[HSE06] wurtzite aluminium nitride in No. 186, lithium replacing aluminum next to a vacancy on the nitrogen sublattice, charge +2, spin 1/2, about Cs symmetry, nucleus: N with 4 Al at 1.87 to 1.90 Å, 2.91 Å from the atom with the most spin: nitrogen-14 hyperfine interaction tensor eigenvalue closest to zero = 0.04 MHz, nitrogen-14 hyperfine interaction tensor eigenvalue with the middle absolute value = 0.08 MHz, principal ¹⁴N hyperfine coupling constant of largest magnitude = 7.58 MHz, core polarisation term of the ¹⁴N isotropic HFCC = -2.35 MHz